Q: What does r2SCAN give for a neutral In-on-Pd antisite in Sc4Pd2CuIn in R-3m (32-atom cell, from the pure elements)?
A: The formation energy is 0.86 eV.

Task: estimate the N12 result for CaHgI₂(112̄0) in R3̄m (11.0 Å film).
Answer: theoretical band-gap energy 3.21 eV

Q: What does rMS-RPBEl give for Mn₃CuO₄ in Fmmm (remark: doubtful: it includes the strain energy of another functional's geometry)?
A: The CuO–MnO mixing energy (P42/mmc endmembers as reference) is -84.50 meV atom⁻¹.

Q: What does r2SCAN give for a Ga-on-Cd substitution (GaCd) (next to 1 Se and 3 Te) in Cd₃ZnSeTe₃ in Pmm2 (1 in 12) (remark: doubtful)?
A: The substitution energy is 1.14 eV.

Task: estimate the r2SCAN result for Nb4Pd5Pt in Amm2.
Answer: density ρ 11.45 g/cm^3, mean distance to the closest neighbouring atom 2.786 Å, unit-cell parameter a 3.990 Å, unit-cell edge length b 3.988 Å, cell parameter along the c axis 20.03 Å and average bond length from Pt to its 12 closest atoms 2.820 Å

Q: What does r2SCAN+rVV10 give for Ru₆TaMo₅Ni₄ in Fmm2 (remark: doubtful: it includes the strain energy of another functional's geometry)?
A: The E_form is 0.06 eV per atom.

Task: estimate the r2SCAN result for a neutral At-on-Sr antisite in Sr2PAt in R-3m (28-atom cell).
Answer: average outward displacement of the defect's nearest neighbors 0.247 Å and max. displacement of host atoms 0.254 Å

Q: What does LDA give for a neutral N-site vacancy (VN) in AgNCO in Cmcm (32-atom cell) (remark: doubtful: the moment doesn't fit the electron count, so bands are partly filled on this k-mesh)?
A: The net μ_spin per cell is 0.622 μB and the largest on-site spin moment is 0.159 μB.

Task: estimate the HSE06 result for Ba₂Zr₃O₈ in C2/m.
Answer: closest atom–atom distance 2.053 Å

Task: estimate the PBEsol result for neutral Pt on the Ge site (PtGe) (next to 3 Pd and 6 Pt) in PdPtGe in P31m (27-atom cell).
Answer: N(E) within ~0.4 eV of E_F 0.473 states/eV per atom

Task: estimate the PBEsol result for Si substituting for Ga (site 6 of 6) in Ga3PAsSb in Pm (1 in 12) (remark: doubtful).
Answer: substitution energy 1.10 eV

Q: What does vdW-DF2 give for W₃MoCr₂ in P4/mmm?
A: The N(E) within ~0.2 eV of E_F is 0.555 states/eV per atom.